| compound | space group | functional | remark | heat of formation [eV atom⁻¹] | measured |
|---|---|---|---|---|---|
| intermetallic Cu6PtNi | P4/mmm | GGA-PBEsol | - | -0.05 | - |
| orthorhombic GeS | Pnma | PET-OMat-S (machine-learned potential) | doubtful: it includes the strain energy of another functional's geometry | -0.26 | formation enthalpy = -69 kJ/mol (298 K) |
| HfSn3O8 (hafnium tin oxide) | P2/m | LAK | doubtful: it includes the strain energy of another functional's geometry | -2.52 | - |
| AgZnSi | P-6m2 | PET-MAD-S 1.6 (machine-learned potential) | - | 0.28 | - |
| Sn2HfSiO8 | Cmm2 | LDA | doubtful: it includes the strain energy of another functional's geometry | -2.65 | - |
| SiS2 | P21/c | PBE+D3(BJ) | - | -0.75 | SiS2 (Ibam): formation enthalpy = -250.6 kJ/mol (298 K) |
| W2Se (tungsten selenide) | P4/nmm | PBE+D3(BJ) | - | 0.06 | - |
| Cs3TaO8 (cesium tantalum oxide) | I-42m | LAK | doubtful: it includes the strain energy of another functional's geometry | -1.67 | - |
| ordered HfGe0.5Si0.5O4 | I-4 | LDA | doubtful: it includes the strain energy of another functional's geometry | -3.29 | - |
| In2AuSn | P3m1 | GGA-PBE | - | -0.04 | - |
| TiFe3O6 (titanium iron oxide) | R3 | GGA-PBE | - | -1.76 | - |
| Hg3Se2 | P-421m | GGA-PBEsol | - | -0.01 | - |